Calculated properties

According to r2SCAN+rVV10, the ligand transfer F* + SiH2Cl2 → Cl* + SiH2FCl, which hands Cl to a top Ga atom (originally bonded to 3 F and 2 O) on fluorinated β-Ga2O3(010), θ(F) = 11.6 nm⁻² (1.37 nm² supercell) (remark: the surface is metastable, as it has a lower form) has a chlorine-gallium distance in the transition-state geometry, for the bond that forms of 2.27 Å, a silicon-fluorine distance in the transition-state geometry, for the bond that forms of 1.72 Å, a Si-Cl separation at the saddle point (bond broken in the reaction) of 2.55 Å and a lower bound on the barrier's imaginary frequency along the reaction coordinate at the transition state of 59 cm⁻¹.
According to r2SCAN+rVV10, a surface Ga atom (bonded to 3 N, and to F of the adsorbate; 0.1 Å below the adsorbate-free surface's top heavy atom) beside intact adsorbed MoF6 on clean GaN(10-10) surface (adsorption density 1.01 nm⁻²) has a distance from Ga to its nearest bonded N neighbour of 1.84 Å, a longest Ga–N bond of 1.94 Å and a bond length between surface Ga and adsorbate F of 1.95 Å.
At the HISS + transition-state theory with a kT/h prefactor level, a Ga dangling bond with two Sb and one O back-bond near the Al2O3/Ga-terminated GaSb(001) interface (0.2 Å into the GaSb from interface 1, the upper cation-terminated (001) face of GaSb against Al2O3, total charge 0, reaction: Ga• + H2O → Ga-OH + H) (remark: one path at one site in one model; the released atom ends up bonded, not free; more than one step, with one saddle converged; the reactants have a lower arrangement; not checked against measurements) shows a common logarithm of the forward rate coefficient in s⁻¹, with zero-point correction, at 125 °C of 8.2 and a common logarithm of the forward rate coefficient in s⁻¹, with zero-point correction, at 400 °C of 10.4.
At the rev-vdW-DF2 level, atomic I adsorbed on Ni-terminated δ-Ni2Si(100) (axes b < a < c) precovered with 5.7 I per nm² (supercell area of 1.05 nm²) shows a total net Bader charge summed over the adsorbate atoms of -0.24 e, an adsorption-induced work function change of -0.17 eV and a highest unscaled harmonic adsorbate frequency ω_max of 119 cm⁻¹.
At the DFT-r2SCAN level, substitutional Sn on the W site in amorphous WSi2 (mean of the per-site values) (remark: not checked against measurements; a learned potential made the glass; sites were chosen for an easy hop of the host's atom) shows a vacancy-mediated migration barrier into an adjacent W vacancy of 0.90 eV.
At the HSE06 (partly with r2SCAN force constants) + T-matrix and Boltzmann transport level, a substitutional aluminum impurity at the carbon site (AlC) in 4H-SiC (4H, h-site C, charge +3, 2 unpaired electrons, Al off-site, interstitial-plus-vacancy-like, no free-carrier scattering, direction-averaged) (remark: the same calculation in r2SCAN missed its lab check on dopants that give free carriers; the defect's scattering is probably a little low; leaves out scattering by the defect's spin or reorientation; from a small supercell, whose images affect the defect strongly) shows a κL at room temperature with 1 × 10¹⁷ defects/cm³ of 468 W/m-K, a lattice component of the thermal conductivity at room temperature with 1 × 10¹⁸ defects per cm³ of 440 W/m-K, a lattice thermal conductivity (LTC) with 1 × 10^19 defects/cm^3 at room temperature of 328 W/m-K and a κ_latt(300 K) at a defect concentration of 1×10²⁰ cm⁻³ of 166 W/m-K.
At the harmonic transition-state theory on optB88-vdW//rev-vdW-DF2 level, the reaction AlI3* → AlI2* + I* on Al-terminated θ-CuAl2(001) precovered with 2.2 acac per nm² (1.83 nm² cell, acac: acetylacetonate) (remark: the same calculation in rev-vdW-DF2 missed its lab check on clean surfaces' barriers; the layer rearranges into a higher form than its reference, and a lower one may exist; the layer has a lower arrangement that the search missed; the surface itself rearranges; may be too fast, as any rise to the separated fragments isn't counted) shows a base-10 logarithm of the forward reaction rate constant in s⁻¹ at 200 °C of 10.7, a base-10 logarithm of the forward reaction rate constant in s⁻¹ at 300 °C of 11.1 and a base-10 logarithm of the forward reaction rate constant in s⁻¹ at 400 °C of 11.4.
According to DD-PBE0 on HSE06 geometries, a substitutional hafnium impurity at the aluminum site (HfAl) in theta-Al2O3 [C2/m, #12] (charge 0, spin 1/2, on the Al site with 6 O at a mean 1.93 Å, about Cs symmetry, nucleus: O with 3 Al at 1.80 to 1.99 Å and 1 Hf at 2.25 Å, 2.25 Å from the atom with the most spin, mean of 2 alike) has a Fermi contact hyperfine coupling a_iso of ¹⁷O of -11.9 MHz, an axial component of the ¹⁷O hyperfine tensor, (A∥ − A_iso)/2 of -1.22 MHz, a ¹⁷O quadrupolar coupling constant CQ of 1.38 MHz and a N↑ − N↓ in the atom's Voronoi cell of 0.018 electrons.
At the rev-vdW-DF2 level, an ordered monolayer of the amine C18H39N (R-NH2 → RNH2*, R = octadecyl) on bare rutile SnO2(110) (2.33 molecules per nm², 1 per cell) (remark: this kind of calculation missed its lab check; sensitive to the slab's thickness; such tilts were far too large) shows a tilt angle of the tails relative to the surface normal of 66 deg.
According to rev-vdW-DF2//r2SCAN+rVV10, the reaction O-Si(SiCl3)Cl2* + glycol → O-Si(SiCl3)Cl(OCH2CH2OH)* + HCl (co-reactant's ligand exchange; following O-H* + Si2Cl6 → O-Si(SiCl3)Cl2* + HCl; the grafted Si is bonded to one O of the surface; SiCl3 = trichlorosilyl) on α-cristobalite SiO2(101) with 4.9 single silanols per nm² (1.63 nm² cell) (remark: r2SCAN+rVV10 missed its lab check on barriers; a higher saddle may lie on the way) has an activation energy Ea measured from the adsorbed state of 0.61 eV, an energy of the activated complex with the isolated reactants taken as zero of -0.41 eV, an activation barrier for the reverse reaction, starting from the adsorbed products of 0.43 eV and a largest energy rise from any state to any later state along the reaction coordinate, including product desorption of 0.66 eV.
At the DFT-r2SCAN level, an O atom (bonded to 1 In and 2 Ga; 2.58 Å from the defect) at interstitial H (charge -1; as H on metal; nearest metals In at 1.8 Å, In at 2.1 Å, Ga at 2.7 Å, In at 3.2 Å and Ga at 3.4 Å) in amorphous ternary oxide containing indium and gallium in a mole ratio of 1 to 1 (remark: such values missed their lab check; a learned potential made the glass; usually not the lowest form at this charge; includes a lasting rearrangement of the glass) shows a C_Q (e²qQ/h) of ¹⁷O of 3.56 MHz and a quadrupolar asymmetry of 0.83.
At the r2SCAN ΔSCF on r2SCAN+rVV10 geometries level, a C atom (in CH3; bonded to 3 H, and to Ta of the surface) of reacted CH3F (split into CH3 (on Ta) and F (on Ta)) on structurally distorted (100)-oriented cubic TaN with a bare surface (adsorption density 0.65 nm⁻²) (remark: its lab check passed, but had no case like this; the thin slab distorts; the surface is metastable, as it has a lower form; the slab is probably too thin, so it may be 0.4 eV off; other products may be lower) shows a C 1s core-level binding energy (CLBE, Fermi-level reference, aligned to one measured peak) of 283.15 eV.
According to DFT-r2SCAN, a periodically ordered alloy containing 1 Se_Ge per 16 Ge lattice sites in Ge [Fd-3m, #227] (cell formula Ge15Se, SG F-43m, charge 0, shear plane (111), shear direction [11-2], other σij = 0) has a true shear stress at a shear strain of 21% of 3.42 GPa, a true shear stress at a shear strain of 24.5% of 3.92 GPa, a true shear stress at a shear strain of 28% of 4.30 GPa, a true shear stress at a shear strain of 31.5% of 4.57 GPa, a true shear stress at a shear strain of 35% of 4.68 GPa and a true shear stress at a shear strain of 35.9% of 4.69 GPa.
According to DD-PBE0 on HSE06 geometries, a vacancy–silver defect pair (VZn–AgZn) in wurtzite ZnO (charge 0, spin 1/2, about Cs symmetry, nucleus: Zn with 4 O at 1.96 to 1.98 Å, 4.39 Å from the atom with the most spin, mean of 2 alike) (remark: the sign means little, as η is near 1) has an eQV_zz/h (⁶⁷Zn) of -2.38 MHz.
According to HSE06 ΔSCF on r2SCAN+rVV10 geometries, a Ge atom (bonded to 4 Cl, and to 2 O of the surface) of intact adsorbed GeCl4 on hydroxylated monoclinic HfO2(-111) surface (2.3 terminal OH/nm², 2.3 bridging OH/nm²) (adsorption density 0.76 nm⁻²) (remark: not checked against measurements; a 3p hole stands in for the 3d one; at best metastable, as a reacted form is lower) has a ΔBE(Ge 3d5/2) vs. gas-phase GeCl4 (reference Ge bonded to 4 Cl) of -2.50 eV.
According to DFT-r2SCAN, an O atom (bonded to 1 Ga and 2 Zn; 2.97 Å from the defect) at interstitial H (charge -1; as H on metal; nearest metals Zn at 1.7 Å, Ga at 1.9 Å, Zn at 2.1 Å, Ga at 2.4 Å and Zn at 2.9 Å) in a-In–Ga–Zn–O with cation ratio In:Ga:Zn = 1:3:6 (remark: such values missed their lab check; a learned potential made the glass; usually not the lowest form at this charge) has a C_Q (e²qQ/h) of ¹⁷O of 4.30 MHz and a quadrupolar asymmetry of 0.65.